Computed values

formula & symmetry & method & remark & hole mass (harmonic mean over directions) [m_e] \\
\hline
GaInHgTe₄ & Aem2, no. 39 & mBJ & doubtful & 0.475 \\